{"compound": "Cd3Cl2O6Se2", "space_group": "C2/m", "method": "hybrid DFT (HSE06)", "calculated E_g (direct) [eV]": 4.59, "calculated band gap with SOC [eV]": 4.42}
{"compound": "Np2Rb3Se6Tl", "space_group": "C2/m", "method": "hybrid DFT (HSE06)", "calculated E_g (direct) [eV]": 1.44}
{"compound": "zircon-type AsO4Sm", "method": "hybrid DFT (HSE06)", "remark": "4f levels left out", "calculated E_g (direct) [eV]": 6.09}
{"compound": "LiAc4RhO8", "space_group": "Cmmm", "method": "hybrid DFT (HSE06)", "calculated E_g (direct) [eV]": 1.85}
{"compound": "Ag6Cl12Tc", "space_group": "R-3", "method": "hybrid DFT (HSE06)", "calculated E_g (direct) [eV]": 0.20}
{"compound": "Gd5Y11O24", "space_group": "P1", "method": "hybrid DFT (HSE06)", "calculated E_g (direct) [eV]": 5.48}
{"compound": "C6H20N2O8P2", "space_group": "P2_1/c", "method": "hybrid DFT (HSE06)", "calculated E_g (direct) [eV]": 7.85, "calculated band gap with SOC [eV]": 7.85}
{"compound": "C11H12N2O", "space_group": "P2_1", "method": "r2SCAN+rVV10", "calculated E_g (direct) [eV]": 3.58}
{"compound": "Cs4P2Zn", "space_group": "R-3m", "method": "hybrid DFT (HSE06)", "calculated E_g (direct) [eV]": 1.94, "calculated band gap with SOC [eV]": 1.60}
{"compound": "B2Ba2CuO6", "space_group": "C2/m", "method": "hybrid DFT (HSE06)", "calculated E_g (direct) [eV]": 3.95}
{"compound": "Yb2GeS4", "space_group": "P21/m", "method": "hybrid DFT (HSE06)", "calculated E_g (direct) [eV]": 1.84, "calculated band gap with SOC [eV]": 1.24, "calculated lowest direct bandgap including spin-orbit interaction [eV]": 1.26}
{"compound": "Ba2PmPaAs4", "space_group": "P2/m", "method": "hybrid DFT (HSE06)", "remark": "4f levels left out", "calculated E_g (direct) [eV]": 0.51}